Formula, Space group, System, Theory, Electron affinity χ [eV]
(110)-oriented Sr2MgRhO6 surface, #87, "O termination above MgRhO2, from the bulk band edges", DFT (r2SCAN), 5.8
(010)-oriented HfSe3 surface, #63, "2 Se termination above Hf, from the bulk band edges", r2SCAN+rVV10, 5.1